We ran PBE+D3(BJ) on ordered Cd₀.₅Zn₀.₅Te (I4̄2d, no. 122) (remark: doubtful: it includes the strain energy of another functional's geometry) and found that its formation energy is -0.4 eV per atom.

When TaZrSe₄ (C2/c, no. 15) is calculated with PBE+D3(BJ), the volume is 22 Å³ per atom.

When Sr4H4BrCl3 (I4mm) is calculated with PET-OMat-S (machine-learned potential), the formation energy is -1.6 eV per atom.

When a (001)-oriented surface of beta-FeB (Pnma, no. 62) (film thickness 5.9 Å) is calculated with PBEsol, the surface energy is 3.2 J/m².

When the Sᵢ⁰ defect in LiSbTi₂S₆ (R3, no. 146) (30 atoms per supercell, pure elements as reference) is calculated with MACE-MPA-0 (machine-learned potential), the formation energy is 0.7 eV.

We ran r2SCAN on ordered GaSb₀.₂₅As₀.₅P₀.₂₅ (P4̄2m, no. 111) and found that its electron effective mass is 0.06 electron masses.

We ran r2SCAN on the O_N defect in Ge₃N₄ (I4̄3d, no. 220) (1/16 substitution) and found that its substitution energy is -0.2 eV.

We ran PBEsol on a (001)-oriented surface of LaNiBN (P4/nmm, no. 129) (film thickness 7.5 Å) and found that its work function is 2.2 eV.

When the V_Al⁰ defect (site 2 of 6) in ordered Ta₀.₅Nb₀.₅MoAl₆ (Pmmm, no. 47) (32 atoms per supercell, pure elements as reference) is calculated with PBEsol, the formation energy is 1.2 eV.

When a (001)-oriented surface of Ta₂TiGe₂Si₄ (C222, no. 21) (film thickness 13.4 Å) is calculated with PBE, the density of states within about 0.2 eV of the Fermi level is 0.588 states/eV per atom.

We ran PBE on the (110) surface of thortveitite-type Mg2As2O7 (C2/m) (15.5 Å film) (remark: doubtful: the cells may differ in a second way, such as a distortion that only some of them made, so their differences needn't come from the stated change) and found that its surface energy is 0.4 J/m².

When the Cu_Ti⁰ defect in TiCuAl (P3m1, no. 156) (27-site supercell) is calculated with r2SCAN (remark: doubtful: the moment doesn't fit the electron count, so bands are partly filled on this k-mesh), the net spin moment of the cell is 0.780 μB and the largest spin moment on one atom is 0.203 μB.